r2SCAN+rVV10 run on HfO3Sn [R-3, rhombohedral] finished: field gradient Vzz (O) = 5.01 ×10²¹ V/m², field gradient's asymmetry (O) = 0.27, quadrupole coupling size (O) = 3.10 MHz, highest NQR line (O) = 0.917 MHz
r2SCAN run on Ag2NpO10P2 [C2/m, monoclinic] finished: electron effective mass = 8.10 electron masses
r2SCAN+U+rVV10 run on (NH4)2Ni(H2P2O7)2·2H2O [P-1, triclinic] finished: mean Bader basin volume (N) = 15.7 Å³, mean Bader basin volume (H) = 1.9 Å³, mean Bader basin volume (Ni) = 8.7 Å³, mean Bader basin volume (P) = 2.9 Å³, mean Bader basin volume (O) = 16.4 Å³
r2SCAN run on PdSiV6 [Pm-3, cubic] finished: mean Bader basin volume (V) = 11.4 Å³, mean Bader basin volume (Pd) = 19.6 Å³, mean Bader basin volume (Si) = 18.0 Å³